Simulation summary

ordered Zn0.25Cd0.75O [No. 215]; SevenNet-0 (machine-learned potential); heat of formation -1.13 eV/atom
β-yttrium disilicate; DFT-PBEsol (remark: doubtful); heat of formation -3.31 eV/atom
Ni2Pt3CoFe2 [No. 160]; revPBE (remark: doubtful: it includes the strain energy of another functional's geometry); heat of formation -0.04 eV/atom
ordered Ba0.5Sr0.5HfO3 [No. 225]; DFT-PBE; heat of formation -3.39 eV/atom
In2CaSi2 [No. 99]; r²SCAN+D4 (remark: doubtful: it includes the strain energy of another functional's geometry); heat of formation 0.02 eV/atom
germanium nitride [No. 159]; SevenNet-l3i5+D3(BJ) (machine-learned potential); heat of formation -0.19 eV/atom; vs lab value: Ge3N4 (phase not stated): formation enthalpy -15.1 kcal/mol, or -0.0935 eV/atom (298 K)
In6TeSSe4 [No. 8], two-dimensional crystal, 1 monolayer; PBE+D3(BJ); heat of formation -0.40 eV/atom
SnPbO2 [No. 99], two-dimensional crystal, 1 monolayer; DFT (r2SCAN) (remark: doubtful: it includes the strain energy of another functional's geometry); heat of formation -1.28 eV/atom
ordered CdS0.5Se0.5 [No. 166]; SevenNet-l3i5 (machine-learned potential); heat of formation -0.49 eV/atom
LuLi2Cl5 [No. 87]; PET-MAD-S 1.6 (machine-learned potential); heat of formation -2.27 eV/atom
Ru5Co4Rh3 [No. 5]; SevenNet-0 (machine-learned potential); heat of formation 0.13 eV/atom
HfZrS4 [C2/m]; optB88-vdW; heat of formation -1.87 eV/atom
Ga5AlSb5P [Cm]; PET-MAD-S 1.6 (machine-learned potential); heat of formation -0.25 eV/atom
PdSe2 [Pa-3]; DFT (LDA) (remark: doubtful: it includes the strain energy of another functional's geometry); heat of formation -0.24 eV/atom
PbHfSrBaO6 [No. 47]; DFT-PBEsol; heat of formation -2.61 eV/atom
CoAuIn4 [R-3m]; DFT-PBE; heat of formation -0.09 eV/atom
Ge2SiP3 [No. 8], two-dimensional crystal, 1 monolayer; PBE+D3(BJ); heat of formation 0.03 eV/atom
NbVO4 [No. 44]; DFT-PBEsol; heat of formation -2.45 eV/atom
Ga3TeSe2, two-dimensional crystal; DFT (LDA) (remark: doubtful: it includes the strain energy of another functional's geometry); heat of formation -0.41 eV/atom
rhombohedral sodium niobate [No. 161]; DFT-PBE (remark: doubtful: it includes the strain energy of another functional's geometry); heat of formation -2.47 eV/atom; vs lab value: NaNbO3 (rhombic, Pbcm): formation enthalpy -1325 kJ/mol (298 K)
PtAu [P-6m2]; DFT-PBEsol; heat of formation 0.05 eV/atom
Al9Rh2 [No. 14]; SevenNet-0 (machine-learned potential); heat of formation -0.53 eV/atom
VHfS4 [No. 10], two-dimensional crystal, 1 monolayer; PBE+D3(BJ); heat of formation -1.16 eV/atom
Ag3Cu3In2 [Pmm2]; PBE+D3 (remark: doubtful: it includes the strain energy of another functional's geometry); heat of formation -0.06 eV/atom
SnGa2Pt9 [No. 164]; DFT-PBEsol; heat of formation -0.44 eV/atom
Sn2SiGeSe8, sheet; PW91 (remark: doubtful: it includes the strain energy of another functional's geometry); heat of formation -0.26 eV/atom
Mo3TiS8 [No. 187]; DFT (r2SCAN) (remark: doubtful: it includes the strain energy of another functional's geometry); heat of formation -1.08 eV/atom
ordered Ge0.5Si0.5O2 [No. 65]; MACE-MPA-0+D3(BJ) (machine-learned potential); heat of formation -2.38 eV/atom
ordered Sn0.5Si0.5O2 [No. 20]; DFT-PBEsol; heat of formation -2.11 eV/atom
LuLa3N4 [No. 221]; optB88-vdW (remark: doubtful: it includes the strain energy of another functional's geometry); heat of formation -1.57 eV/atom
GeCN2O [Cc]; SevenNet-l3i5 (machine-learned potential); heat of formation -0.16 eV/atom
Pd3NiFe4B8 [No. 8]; DFT (r2SCAN); heat of formation -0.08 eV/atom